InMe3 adsorbed on amorphous SiO2 with 2.1 OSiMe3 and 2.1 OH per nm² (coverage 0.69 × 10¹⁴ cm⁻², molecular state) was studied in RPBE-D3//r2SCAN+rVV10 (remark: not checked against measurements; distant slab atoms move, so it may depend on the cell's size; one small patch, and a learned potential made the glass; the surface is metastable, as it has a lower form), where its adsorption energy (negative if bound) equals -0.65 eV.
SiBr2(CH3)2 adsorbed on Mo(110) was studied in rev-vdW-DF2 (remark: this method missed its lab check), where its adsorption energy (negative if bound) equals -0.95 eV and its formation energy (against CH4(g), SiH4(g), HBr(g) and H2(g)) equals -2.31 eV.
Al/Ni-terminated NiAl(110) with adsorbed AlI was studied in RPBE//rev-vdW-DF2 (remark: the same calculation in rev-vdW-DF2 missed its lab check), where its adsorption energy (negative if bound) equals -2.05 eV and its formation energy (against Al(s), HI(g) and H2(g)) equals -1.65 eV.
Within vdW-DF2, Hf(NEt2)4 adsorbed on bare β-Mo2N(001) (coverage 0.69 × 10¹⁴ cm⁻², molecular state) (remark: the same calculation in r2SCAN+rVV10 missed its lab check; the surface is metastable, as it has a lower form) is found to have an adsorption energy (negative if bound) of -1.21 eV.
Within r2SCAN+rVV10, Sn(NMe2)4 adsorbed on bare W(110) (coverage 0.88 × 10¹⁴ cm⁻², molecular state) (remark: this method missed its lab check; at best metastable, as a reacted form is lower in r2SCAN+rVV10) is found to have an adsorption energy (negative if bound) of -3.73 eV.
Within rev-vdW-DF2, PF3 adsorbed on Rh(111) precovered with 4.0 CO per nm² (1.01 nm² cell) (remark: this method missed its lab check on clean surfaces) is found to have an adsorption energy (negative if bound) of -1.76 eV and a change in adsorption energy from the clean surface (positive if weaker) of 0.06 eV.
HCl/hydroxylated m-HfO$_{2}$(001), bridging OH density 7.6 nm⁻² (coverage 0.95 × 10¹⁴ cm⁻², molecular state) was studied in rev-vdW-DF2//r2SCAN+rVV10 (remark: not checked against measurements; at best metastable, as a reacted form is lower in r2SCAN+rVV10), where its adsorption energy (negative if bound) equals -0.34 eV.
Within RPA@PBEsol//r2SCAN+rVV10, H$_{2}$S adsorbed on the hydroxylated α-Al$_{2}$O$_{3}$ (0001) surface (15.3 bridging OH nm⁻²) (coverage 0.73 × 10¹⁴ cm⁻², molecular state) (remark: not checked against measurements) is found to have an adsorption energy (negative if bound) of -0.26 eV.
Al(CH3CH(CH2)CH3)2(acac) adsorbed on Al/Ir-terminated IrAl(110) (acac: acetylacetonate) was studied in RPBE//rev-vdW-DF2 (remark: the same calculation in rev-vdW-DF2 missed its lab check), where its adsorption energy (negative if bound) equals 0.79 eV and its formation energy (against Al(s), CH4(g), H2O(g) and H2(g)) equals 11.71 eV.
Within r2SCAN+rVV10//rev-vdW-DF2, CoF$_{2}$ on Si-terminated CoSi$_{2}$(111) (remark: the same calculation in rev-vdW-DF2 missed its lab check; some starts fell apart, so it may be short-lived) is found to have an adsorption energy (negative if bound) of -3.14 eV and a formation energy (against Co(s), HF(g) and H2(g)) of -1.21 eV.
Within vdW-DF2, MeSH adsorbed on Ru(0001), with a full layer of H in fcc hollows (coverage 0.99 per nm², intact) (remark: not checked against measurements) is found to have an adsorption energy (negative if bound) of -0.29 eV.
Within RPBE-D3//r2SCAN+rVV10, SiCl$_{4}$ on AlN(10$\bar{1}$0) (F on every top Al, H on every top N, one each) (coverage 1.08 × 10¹⁴ cm⁻², molecular state) (remark: not checked against measurements) is found to have an adsorption energy (negative if bound) of -0.41 eV.
SiCl$_{3}$I on the Ru/Si-terminated CsCl-type RuSi(110) surface was studied in RPBE//rev-vdW-DF2 (remark: the same calculation in rev-vdW-DF2 missed its lab check), where its adsorption energy (negative if bound) equals 0.30 eV and its formation energy (against HCl(g), SiH4(g), HI(g) and H2(g)) equals -2.31 eV.
PtO_ads on platinum (111) was studied in rev-vdW-DF2 (remark: this method missed its lab check), where its adsorption energy (negative if bound) equals -4.07 eV and its formation energy (against Pt(s), H2O(g) and H2(g)) equals 2.19 eV.
CoCp2 adsorbed on bare Ge(100), with buckled dimers (p(2×2)) (coverage 0.78 per nm², intact) was studied in ωB97M-V//r2SCAN+rVV10 (remark: the same calculation in r2SCAN+rVV10 missed its lab check; partly dissociated, with a bond stretched by over 18%; a dense layer's value rather than a lone molecule's), where its adsorption energy (negative if bound) equals -1.34 eV.
Within RPBE, MeSH adsorbed on bare Co(0001) (coverage 1.19 × 10¹⁴ cm⁻², molecular state) (remark: the same calculation in r2SCAN+rVV10 missed its lab check; at best metastable, as a reacted form is lower in r2SCAN+rVV10) is found to have an adsorption energy (negative if bound) of -0.41 eV.
Within r2SCAN+rVV10, adsorbed H$_{2}$S on bare Cu(111) (coverage 1.14 × 10¹⁴ cm⁻², molecular state) (remark: this method missed its lab check) is found to have an adsorption energy (negative if bound) of -0.58 eV.
AlCl3 adsorbed on β-Si3N4(0001) bearing 6.0 Si–H bonds and 6.0 NH groups per nm² (molecular adsorption, coverage 0.67 nm⁻²) was studied in r2SCAN+rVV10 (remark: not checked against measurements; counts from the monomer, though the vapour can be largely dimers), where its adsorption energy (negative if bound) equals -1.58 eV.
HfBr$_{4}$ on Si(100)-(2×1) where every dimer carries one OH on one atom and one H on the other, the OH always on the same side of the row (coverage 0.85 × 10¹⁴ cm⁻², molecular state) was studied in HSE06-D3//r2SCAN+rVV10 (remark: not checked against measurements), where its adsorption energy (negative if bound) equals -1.37 eV.
cyclo-C(CH$_{2}$)CHCHCHCH_ads at the Ir(211) surface was studied in r2SCAN+rVV10//rev-vdW-DF2 (remark: the same calculation in rev-vdW-DF2 missed its lab check), where its adsorption energy (negative if bound) equals -4.59 eV and its formation energy (against CH4(g) and H2(g)) equals 4.25 eV.
Within RPBE-D3//r2SCAN+rVV10, adsorption of HCl on fluorinated anatase TiO$_{2}$(101) bearing 5.2 terminal and 5.2 bridging F per nm² (coverage 0.86 × 10¹⁴ cm⁻², molecular state) (remark: not checked against measurements) is found to have an adsorption energy (negative if bound) of -0.19 eV.
Within RPBE//rev-vdW-DF2, CH$_{3}$CH$_{2}$NHCH$_{3}$ on δ-Ni$_{2}$Si(100), Ni-terminated, in the b < a < c axis setting (remark: the same calculation in rev-vdW-DF2 missed its lab check) is found to have an adsorption energy (negative if bound) of -0.62 eV and a formation energy (against CH4(g), NH3(g) and H2(g)) of 2.28 eV.
Within rev-vdW-DF2//r2SCAN+rVV10, HNMe2 adsorbed on fluorinated bixbyite Y2O3(111), with 3.1 bridging F per nm² (coverage 0.52 per nm², intact) (remark: not checked against measurements) is found to have an adsorption energy (negative if bound) of -1.15 eV.
MoF$_{6}$ on Ta-ended bare θ-TaN(0001) (coverage 1.12 × 10¹⁴ cm⁻², molecular state) was studied in rev-vdW-DF2 (remark: the same calculation in r2SCAN+rVV10 missed its lab check; partly dissociated, with a bond stretched by over 18%; the surface is metastable, as it has a lower form; at best metastable, as a reacted form is lower in r2SCAN+rVV10), where its adsorption energy (negative if bound) equals -3.55 eV.